1. reaction 13/3 Al(CH3)3(g) + TiF4(g) → Al3Ti(s) + 4/3 AlF3(g) + 13/2 C2H6(g): RPBE//rev-vdW-DF2 (remark: this method missed its lab check, putting depositions too far uphill) reaction energy (electronic) -4.32 eV, reaction free energy at 200 °C with each gas at 1 bar -3.80 eV, reaction free energy at 300 °C with each gas at 1 bar -3.79 eV, reaction free energy at 400 °C with each gas at 1 bar -3.76 eV
2. bare C54-phase TiSi2(001), tricarbonyl(trimethylenemethane)ruthenium adsorbed on a full inhibitor layer of aniline (bound by aniline → C6H6N* + H*; 4.5 per nm²), 1.57 nm² surface unit cell: optB88-vdW//r2SCAN+rVV10 (remark: not checked against measurements; the slab has a lower form) non-dissociative adsorption energy (negative if bound) -0.52 eV
3. Ta(s) formation from TaBr5(g) and 5 Al(CH3)3(g) with 5 Al(CH3)2Br(g) and 5 CH3(g) as by-products: rev-vdW-DF2 (remark: this method missed its lab check, putting depositions too far uphill) reaction energy (electronic) 6.94 eV, reaction free energy at 200 °C with each gas at 1 bar 3.70 eV, reaction free energy at 300 °C with each gas at 1 bar 3.11 eV, reaction free energy at 400 °C with each gas at 1 bar 2.52 eV
4. amorphous oxide with a metal composition of In:Ga:Zn = 2:1:2, Ga atom (neighbours O at 1.83, 1.85 and 1.88 Å; nearest metal Zn at 2.83 Å; 1.68 Å from the defect) with the most spin in its sphere at an O vacancy (charge +1; the missing O was bonded to 1 In, 1 Ga and 1 Zn; nearest metals Ga at 1.7 Å, Zn at 2.0 Å, In at 2.1 Å, In at 3.3 Å and Zn at 3.4 Å): r²SCAN (remark: not checked against measurements; a learned potential made the glass; the structure isn't a minimum in HSE06; this method's Ga and In couplings were 30 to 70% too small in two measured radicals; the isotropic part lacks core polarization; this form is never the stable one in HSE06) isotropic hyperfine coupling a_iso of gallium-69 1129 MHz, smallest-magnitude principal component of the ⁶⁹Ga HFC tensor 1076 MHz, intermediate-magnitude principal value of the ⁶⁹Ga hyperfine tensor 1076 MHz, largest-magnitude principal value of the ⁶⁹Ga hyperfine tensor 1236 MHz
5. slab model of the monoclinic ZrO2 (010) surface (P21/c, free-standing, 3 cation layers), no adsorbates: PBEsol on r2SCAN+rVV10 geometries (remark: not checked against measurements; it may have no barrier to the lower form; only metastable) E_surf (mean of both faces) 1.92 J m⁻², E_rel (reference: bulk monoclinic P21/c) 1071.0 meV per cation, magnitude of the vacuum-level step across the film 0.00 eV
6. quartz (silica) in P3_221, defect pair of a substitutional Mg impurity at the Si site and a substitutional C impurity at the O site, charge 0, C1 symmetry, local vibrational mode: the only one, mainly a stretch of O-C: HSE06 at r2SCAN's lattice (remark: its lab check passed, but had no case like this; the ground state's spin is unsure; may lie within the host's longitudinal optical band) wave number within the harmonic approximation 1340 cm-1
7. HCl/hydroxylated m-HfO2(001), θ(HCl) = 0.9 nm⁻², bridging OH before adsorption 7.6 nm⁻², surface unit cell of 1.05 nm²: r2SCAN+rVV10 valence band edge of the slab, referenced to the vacuum level -7.07 eV, absolute conduction band edge energy of the slab (vacuum scale) -2.37 eV
8. the gas-phase dissociative electron attachment e⁻ + BCl2(NH2) → BCl2 + NH2⁻: PBE0-D3(BJ)//ωB97X-D3(BJ) (remark: not checked against measurements) thermodynamic energy threshold E_thr at 0 K 5.11 eV